Calculated properties

Formula	Case	Method	Remark	Result
pristine (001) facet of C54-type TiSi2	B atom (bonded to 3 H, and to Si and 2 Ti of the surface) of intact adsorbed BH3, adsorbate coverage of 0.64 per nm²	RPBE ΔSCF on r2SCAN+rVV10 geometries	not checked against measurements; the thin slab distorts; the surface is metastable, as it has a lower form; a bond of the surface opens	XPS chemical shift of B 1s vs. B bonded to 3 H in BH3(g) (adsorbate-free surface work function added) -6.15 eV
α-quartz SiO2(10-10) with 7.6 vicinal silanols per nm²	B atom (bonded to 3 Cl, and to O of the surface) of intact adsorbed BCl3, adsorbate coverage of 0.76 per nm²	r2SCAN ΔSCF on r2SCAN+rVV10 geometries	not checked against measurements	B 1s XPS peak shift in binding energy, referenced to B with 3 bonded Cl neighbours in BCl3 vapour -0.99 eV; initial-state B 1s chemical shift referenced to B bonded to 3 Cl atoms in the free BCl3 molecule -0.09 eV; B 1s core-level shift minus its initial-state part, relative to B bonded to 3 Cl in gas-phase BCl3 -0.90 eV
4H-silicon carbide	complex formed by a B dopant on a C site and a P dopant on a C site (B_C–P_C), 4H polytype, charge 0, on the C site with 4 Si at 1.89 Å and the C site with 4 Si at 1.88 to 1.90 Å, atom: B with 4 Si at 1.89 to 1.91 Å, part of the defect	PBEsol ΔSCF on r2SCAN geometries	such values missed their lab check, which had only other elements	B 1s core-level shift with respect to B_Si in the -1 charge state -3.18 eV